Ti$_2$ZrY$_3$N$_6$ in C2/m by DFT (PBEsol) -> average volume per atom 12.0 Å3/atom